Simulation summary

According to r2SCAN+rVV10, an inhibitor layer of butanal (bound by butanal → C4H7O* + ½ H2) on clean TiN(100) surface (1.78 nm² slab cell, inhibitor loading 0.6 molecules/nm²) has a mean length of the C-Ti bonds to the surface of 2.63 Å, a mean length of the O-Ti bonds to the surface of 1.99 Å, a mean Bader charge of a molecule's largest adsorbed fragment of -0.69 e and a change in the cell's dipole moment from the uninhibited surface (positive if its positive end points outward) of -0.22 e Å.